DFT results

DD-PBE0 on HSE06 geometries predicts that Zn on Al's site next to a vacancy of Al in wurtzite AlN (space group P63mc) (charge -1, spin 3/2, about Cs symmetry, nucleus: Al with 4 N at 1.84 to 1.89 Å, 1.84 Å from the atom with the most spin, mean of 2 alike) (remark: the isotropic part lacks core polarization) has an isotropic component of the aluminum-27 hyperfine interaction of -9.16 MHz and an axial part b of the aluminum-27 hyperfine interaction (A∥ = A_iso + 2b) of 0.51 MHz.